First-principles data

Ca4MgZnP2As2 (Cm) by TASK → harmonic average of the effective mass of holes over crystal directions 0.583 m_e
Pt2AgS3 (P-3m1) by r2SCAN+SOC → harmonic average of the effective mass of holes over crystal directions 0.678 m_e
monoclinic Li2Mg2InGaO6 (C2, monoclinic) by SG4 → harmonic average of the effective mass of holes over crystal directions 1.204 m_e, G_VRH 93.54 GPa, E_VRH 229.3 GPa, frequency of the highest optical mode at Γ in the computed cell 592.0 cm-1, alloy formation enthalpy from the Imm2 parent compounds LiMgInO3 and LiMgGaO3 8.834 meV atom⁻¹, Poisson's ratio (Hill) 0.226
RbCdInBr6 (P312) by r2SCAN+D3(BJ)-ATM (remark: doubtful) → harmonic average of the effective mass of holes over crystal directions 2.389 m_e
monoclinic K2TlInI4 (P2/m, monoclinic) by PBEsol (remark: doubtful) → harmonic average of the effective mass of holes over crystal directions 1.280 m_e
orthorhombic magnesium metaborate (Cccm, orthorhombic) by HSE06 (remark: doubtful) → harmonic average of the effective mass of holes over crystal directions 1.078 m_e
rhombohedral SnGe3Se2Te2 (R3m, rhombohedral) by r2SCAN → harmonic average of the effective mass of holes over crystal directions 0.180 m_e
In2Ga3P3O3 (Pmm2) by AM05 → harmonic average of the effective mass of holes over crystal directions 0.244 m_e
trigonal TiMn2O6 (P-31m, trigonal) by r2SCAN+rVV10 (remark: not the ground state) → harmonic average of the effective mass of holes over crystal directions 1.272 m_e, largest on-site spin moment 2.572 Bohr magnetons
tetragonal tricalcium aluminate (I4/mmm, tetragonal) by PBEsol → harmonic average of the effective mass of holes over crystal directions 1.011 m_e, G_VRH 74.94 GPa, E_VRH 191.6 GPa, C11 221.3 GPa, C12 167.8 GPa [observed: Ca3Al2O6 (Pa-3): Young's modulus = 145 GPa]
Al4P2AsSb (R3m) by PBEsol (remark: doubtful: the gap is so narrow that the bands may be inverted) → harmonic average of the effective mass of holes over crystal directions 0.272 m_e
rhombohedral Mg2BiSbO6 (R-3, rhombohedral) by LDA (remark: doubtful) → harmonic average of the effective mass of holes over crystal directions 1.301 m_e
monoclinic Ge2Bi2Te3Se3 (Cm, monoclinic) by r2SCAN+D3(BJ) → harmonic average of the effective mass of holes over crystal directions 0.388 m_e, frequency of the highest optical mode at Γ in the computed cell 304.9 cm-1, alloy formation enthalpy from the P-31m parent compounds GeBiTe3 and GeBiSe3 8.180 meV atom⁻¹
tetragonal CsAgHgSe2 (I-4m2, tetragonal) by PBEsol (remark: doubtful: the gap is so narrow that the bands may be inverted) → harmonic average of the effective mass of holes over crystal directions 0.227 m_e
cubic Ba2TlVO6 (Fm-3m, cubic) by r2SCAN (remark: doubtful) → harmonic average of the effective mass of holes over crystal directions 1.491 m_e
orthorhombic KZnAuSe2 (Cmme, orthorhombic) by optB88-vdW (remark: doubtful) → harmonic average of the effective mass of holes over crystal directions 0.415 m_e
rhombohedral Ba2AuN (R3m, rhombohedral) by PBEsol → harmonic average of the effective mass of holes over crystal directions 0.923 m_e
rhombohedral MgInGaHfO6 (R3, rhombohedral) by r2SCAN+D3(BJ) → harmonic average of the effective mass of holes over crystal directions 2.415 m_e, frequency of the highest optical mode at Γ in the computed cell 686.0 cm-1, alloy formation enthalpy from the R3 parent compounds MgGa2HfO6 and MgIn2HfO6 14.39 meV atom⁻¹
RbTaN2 (R-3m) by PBEsol → harmonic average of the effective mass of holes over crystal directions 0.338 m_e
trigonal Na2TeF6 (P-31m, trigonal) by PBEsol (remark: doubtful) → harmonic average of the effective mass of holes over crystal directions 2.631 m_e
monoclinic Sn3Si6C (Cm, monoclinic) by TASK → harmonic average of the effective mass of holes over crystal directions 0.180 m_e
tetragonal Pb4CdS5 (I4, tetragonal) by r2SCAN → harmonic average of the effective mass of holes over crystal directions 0.366 m_e
Hf2N2AtBr (C2/c) by optB88-vdW → harmonic average of the effective mass of holes over crystal directions 0.472 m_e
monoclinic Zr3Se2SH3Cl3 (Cm, monoclinic) by HSE06+D3(BJ) → harmonic average of the effective mass of holes over crystal directions 0.690 m_e, G_VRH 33.51 GPa, E_VRH 82.92 GPa, frequency of the highest optical mode at Γ in the computed cell 1418 cm-1, alloy formation enthalpy from the R3m parent compounds ZrSHCl and ZrSeHCl 0.766 meV atom⁻¹, Poisson's ratio (Hill) 0.237